TM run on orthorhombic Ir3Ni5 (Cmmm) finished: mean density of states in a window of roughly ±0.2 eV centred on E_F = 1.389 states/eV per atom
BEEF-vdW run on orthorhombic Co3Lu2NiSi4 (C222) finished: mean density of states in a window of roughly ±0.2 eV centred on E_F = 0.632 states/eV per atom
r²SCAN run on TaCu5 (C2/m) finished: mean density of states in a window of roughly ±0.2 eV centred on E_F = 0.368 states/eV per atom, total-energy difference E − E_P4/mmm = 42.87 meV atom⁻¹
LDA run on tetragonal Al2MnV (P4/mmm), (001) in-plane biaxial strain of -3% finished: mean density of states in a window of roughly ±0.2 eV centred on E_F = 0.759 states/eV per atom, average v_F = 2.909 10⁵ m/s, near-E_F spin polarization = 6.01 %, largest local spin magnetic moment μ_spin = 2.150 μ_B, E_MAE (easy axis > 0) = 0.051 meV atom⁻¹, uniaxial magnetocrystalline anisotropy constant K_u (positive for easy axis) = 0.637 MJ/m³
r²SCAN run on tetragonal SeSnTe4Zn4 (I4/mmm) finished: mean density of states in a window of roughly ±0.2 eV centred on E_F = 0.266 states/eV per atom
WC run on Ti5Pt (Cmmm) finished: mean density of states in a window of roughly ±0.2 eV centred on E_F = 1.303 states/eV per atom
LAK run on W5Mo3 (P4/mmm) (remark: doubtful) finished: mean density of states in a window of roughly ±0.2 eV centred on E_F = 0.379 states/eV per atom
HISS run on ErZrCo2 (Fm-3m) finished: mean density of states in a window of roughly ±0.2 eV centred on E_F = 0.339 states/eV per atom, near-E_F spin polarization = 40.23 %, largest local spin magnetic moment μ_spin = 2.734 μ_B
r²SCAN run on tetragonal Ag2CuInS4 (I-42m), +1.6% biaxial (001) strain at constant perpendicular cell length (remark: doubtful: the average over energy may be far from the value at the Fermi level itself, and can even change the other way) finished: mean density of states in a window of roughly ±0.2 eV centred on E_F = 0.733 states/eV per atom
HSEsol run on monoclinic Co7Hf2 (C2/m) finished: mean density of states in a window of roughly ±0.2 eV centred on E_F = 0.382 states/eV per atom, near-E_F spin polarization = -22.15 %, largest local spin magnetic moment μ_spin = 1.898 μ_B
PBEsol run on tetragonal CoIrLaSi2 (I-4m2) finished: mean density of states in a window of roughly ±0.2 eV centred on E_F = 0.514 states/eV per atom
PBEsol run on SnSe (Pm-3m), on the lattice of SnTe finished: mean density of states in a window of roughly ±0.2 eV centred on E_F = 0.533 states/eV per atom, average v_F = 5.406 10⁵ m/s